DFT results

RhAsTe, (001) film, about 12 Å thick, with Bi for the outermost As by HSE => electron affinity 4.3 eV
Y2ZnIn (P4/mmm), (110) surface, 10.1 Å film by GGA-PBEsol => work function 3.7 eV
Ag2InGaSe2Te2 (C2), Bi at the Se position, 1 in 8 by HSE => substitution energy 1.8 eV
InGaAs2 (P-4m2), (100) surface, 10.4 Å film by HSE => theoretical smallest direct gap 1.328 eV; vs experiment: Ga0.5In0.5As (alloy, F-43m): band gap 0.72 eV (polycrystal, 300 K, direct, n = 5e16 to 2.5e18 cm-3, photoconductivity)
MnP-type FeAs (Pnma), (001) surface, 11.8 Å film by HSE (remark: not the ground state) => density of states within about 0.2 eV of the Fermi level 0.203 states/eV per atom, spin polarisation near the Fermi level 17.52 %, largest spin moment on one atom 2.792 μB
HfTiNi2Si2 (R3m) by HSE (remark: doubtful: it includes the strain energy of another functional's geometry) => formation energy -0.8 eV/atom
Ba3Au4, (010) film, about 12 Å thick, with Ni for the outermost Au by GGA-PBEsol => theoretical band gap 0.0 eV
Na4Ca2Ge2ICl11 (P1), close pair by GGA-PBEsol => interaction energy of the pair (negative for attraction) 0.008 eV
1T-titanium(IV) selenide by r²SCAN+D3(BJ) => density of states within about 0.4 eV of the Fermi level 0.272 states/eV per atom
La4Ir3Ga (Pmm2), Fe at the Ir position (site 2 of 3), 1 in 12 by r²SCAN => lattice constant a 4.200 Å, lattice constant b 4.537 Å, lattice constant c 10.68 Å, mean distance from the doped site to its 9 nearest neighbours 3.043 Å, change in volume per atom 2.038 %
gamma′-trinickel aluminide, Fe at the Ni position, 1 in 24 by HSE => density of states within about 0.4 eV of the Fermi level 0.249 states/eV per atom, spin polarisation near the Fermi level -5.03 %, net spin moment of the cell 11.62 μB, largest spin moment on one atom 3.107 μB
Zr2NiAl8 (P4/mmm), Mn at the Ni position, 1 in 4 by HSE (remark: doubtful) => substitution energy 2.6 eV